First-principles data

With r²SCAN on HSE06 geometries, we obtain for interstitial O next to interstitial O in HfO2 [Pca21] (charge +1, spin 1/2, about C1 symmetry, nucleus: O with 1 O at 1.32 Å and 3 Hf at 2.15 to 2.80 Å, part of the defect, 1.32 Å from the atom with the most spin) (remark: this charge is never the stable one; the electron may be partly the host's own; in a test radical the isotropic part was over 25% off the all-electron value) an a_iso(¹⁷O) of -36.1 MHz and an anisotropic ¹⁷O hyperfine coupling constant b (A∥ = a + 2b) of -49.4 MHz.